| Crystal | System | Theory | Remark | Result |
|---|---|---|---|---|
| SiHCl<sub>3</sub>(a) → SiHCl<sub>2</sub>(a) + Cl(a) on the Ir(111) facet | - | r²SCAN+rVV10//rev-vdW-DF2 | not checked against measurements | surface reaction energy ΔE, each adsorbate in its own cell -1.64 eV |
| MoOI<sub>4</sub>(a) → MoI<sub>4</sub>(a) + O(a) on the Mo(321) facet | - | r²SCAN+rVV10//rev-vdW-DF2 | this method puts whole depositions too far uphill | surface reaction energy ΔE, each adsorbate in its own cell -0.30 eV |
| reaction H2* → 2 H* on Si-terminated C49-TiSi2(021) (axes a < c < b) | - | r²SCAN+rVV10//rev-vdW-DF2 | not checked against measurements | surface reaction energy ΔE, each adsorbate in its own cell -0.99 eV |
| CH<sub>3</sub>CHC(O)CHCCHCHCH + O → CH<sub>3</sub>CHC(O)CHCCHCHC + OH reaction with all species adsorbed on Ru(0001) | - | rev-vdW-DF2 | not checked against measurements | surface reaction energy ΔE, each adsorbate in its own cell 0.40 eV |
| vitreous SiO<sub>2</sub> | reaction Si-O + H2 → Si-H + H-O of one molecule with one Si-O bond, one representative site, d(Si–O) = 1.62 Å, ∠Si–O–Si = 139°, attacked Si bound to 4 O, leaving O to 2 Si | rev-vdW-DF2 on r²SCAN+rVV10 geometries | the same calculation in r2SCAN+rVV10 missed its lab check on reaction energies; a learned potential made the glass | reaction energy ΔE referenced to the isolated molecule and the bare glass, negative if favorable 1.46 eV |
| the reaction AlH(N(CH3)3)* → AlH* + N(CH3)3* on Rh(111) | - | optB88-vdW//rev-vdW-DF2 | this method puts whole depositions too far uphill | surface reaction energy ΔE, each adsorbate in its own cell 0.32 eV |
| Si(100)-2×1 fully covered by H–Si–Si–OH dimers with the same orientation along the row | reaction aniline → NHPh* + H* (by N-H scission, opening one of the surface's Si-Si bonds), slab cell with a surface area of 1.18 nm² | ωB97M-V//r²SCAN+rVV10 | not checked against measurements | reaction energy from the separated reactants to the adsorbed products, with the surface annealed -1.01 eV |
| pristine W(110) | reaction RuO4 → RuO3* + O*, slab cell with a surface area of 1.13 nm² | optB88-vdW//r²SCAN+rVV10 | not checked against measurements; other bonds change too | energy change of reaction from isolated reactants to adsorbed products -9.55 eV |
| amorphous HfO<sub>2</sub> surface bearing 6.7 OH groups per nm² | reaction O-H* + HfCpCl3 → O-HfCl3* + CpH (HfCpCl3 = trichloro(cyclopentadienyl)hafnium) at a full inhibitor layer of bis(dimethylamino)dimethylsilane (bound by SiMe2(NMe2)2 + H* → SiC4H12N* + C2H7N; 1.7 per nm²), less one molecule per cell,, slab cell with a surface area of 1.19 nm² | ωB97M-V//r²SCAN+rVV10 | not checked against measurements; one patch of a glass that a learned potential made; other bonds change too | overall reaction energy, separated reactants to separated products -0.66 eV |
| clean Si(001)-(2×1) surface with Ge as the topmost atomic layer | reaction Si (second layer) + Ge (top layer) → Si (top layer) + Ge (second layer) (direct exchange between the top two layers; the two bonded atoms swap places directly, with no adatom or vacancy to help), lateral cell area of 2.36 nm² | rev-vdW-DF2//r²SCAN+rVV10 | not checked against measurements | reaction energy 0.37 eV; reaction energy to the product, at the best site found 0.20 eV |
| the reaction CuCl* + H* → Cu* + HCl* on Cu(111) | - | optB88-vdW//rev-vdW-DF2 | this method puts whole depositions too far uphill | surface reaction energy ΔE, each adsorbate in its own cell 1.15 eV |
| splitting of Ir(C<sub>2</sub>H<sub>4</sub>)<sub>2</sub>* into Ir(C<sub>2</sub>H<sub>4</sub>)* + C<sub>2</sub>H<sub>4</sub>* on the mixed aluminum/iridium-terminated IrAl(110) surface | - | r²SCAN+rVV10//rev-vdW-DF2 | this method puts whole depositions too far uphill | surface reaction energy ΔE, each adsorbate in its own cell -0.16 eV |